Simulation summary

| crystal | symmetry | theory | remark | mixing energy relative to Ba<sub>2</sub>ZrTiO<sub>6</sub> and Sr<sub>2</sub>ZrTiO<sub>6</sub> in the Fm-3m structure [meV per atom] |
|---|---|---|---|---|
| BaSrZrTiO6 | F-43m | WC | doubtful: the cell and its end members may not have kept one structure | 4.340 |